{"compound": "orthorhombic Sc3InAl2N6", "space_group": "Amm2", "method": "r²SCAN", "me* [mₑ]": 0.35}
{"compound": "tetragonal GeSc2S2Te2", "space_group": "I-4m2", "method": "GGA-PBE", "me* [mₑ]": 0.48}
{"compound": "tetragonal MgScTe2I", "space_group": "I-4m2", "method": "GGA-PBE", "me* [mₑ]": 0.70}
{"compound": "TaSbO5", "space_group": "Amm2", "method": "GGA-PBEsol", "me* [mₑ]": 0.47}
{"compound": "cubic Li2BiNbO6", "space_group": "Fm-3m", "system": "in the Li2TaNbO6 lattice", "method": "r²SCAN", "me* [mₑ]": 0.29}
{"compound": "Mo4S3Te5", "space_group": "Cm", "system": "-3.6% uniaxial strain along [010]", "method": "r2SCAN+rVV10", "me* [mₑ]": 0.60}
{"compound": "Ga3B2N5", "space_group": "I-4m2", "system": "+4.5% shear strain between [001] and [110]", "method": "r²SCAN", "me* [mₑ]": 0.34}
{"compound": "Pb2ZrTiO6", "space_group": "Amm2", "system": "+1% uniaxial strain along [100]", "method": "vdW-DF-C09", "me* [mₑ]": 0.30}
{"compound": "monoclinic CsRbSnBr3I3", "space_group": "C2", "method": "rSCAN", "me* [mₑ]": 0.39}
{"compound": "monoclinic Pb4SSeTe2", "space_group": "Pm", "method": "r2SCAN+rVV10", "remark": "doubtful", "me* [mₑ]": 0.80}
{"compound": "molybdenum(IV) selenide", "system": "two-dimensional crystal, +2.25% equibiaxial in-plane strain", "method": "WC", "me* [mₑ]": 0.44}
{"compound": "caesium silver bismuth chloride double perovskite", "system": "biaxially strained by -2.4% in the (111) plane", "method": "DFT-LDA", "me* [mₑ]": 0.36}